HfO2 (amorphous, 6.7 surface OH per nm²), surface Hf atom (bonded to 6 O, and to O of the adsorbate; 3.2 Å below the adsorbate-free surface's top heavy atom) beside intact adsorbed SiMe3(OEt), coverage 0.84 per nm² by PBEsol ΔSCF on r2SCAN+rVV10 geometries (remark: its lab check passed, but had no case like this; one small patch, and a learned potential made the glass; its calibration, in a metal, may not carry over; less sure for a transition metal in a compound) → Hf 4f7/2 BE (vs. E_vac of the adsorbate-free surface, one-point calibration to experiment) 20.48 eV
α-cristobalite SiO2(101) with 4.9 single silanols per nm², Hf atom (in AlCl3HHfO2; bonded to O and 3 Cl, and to O of the surface) of the adsorbed product of the step Al-O-H* + HfCl4 → Al-O-HfCl3* + HCl (earlier: AlMe3 monomer binds at O-H and loses Me as CH4, then H2O replaces the grafted group's Me with OH, releasing CH4 (twice)), coverage 0.61 per nm² by HSE06 ΔSCF on r2SCAN+rVV10 geometries (remark: its lab check passed, but had no case like this; its calibration, in a metal, may not carry over; the product may have lower forms; less sure for a transition metal in a compound) → Hf 4f7/2 BE (vs. E_vac of the adsorbate-free surface, one-point calibration to experiment) 22.90 eV